C₁₄H₁₅FN₂O₂S [P1̄, #2]; r²SCAN+rVV10; formation energy -0.23 eV per atom
F₂IKPb [Cmcm, #63]; r²SCAN; formation energy -2.25 eV per atom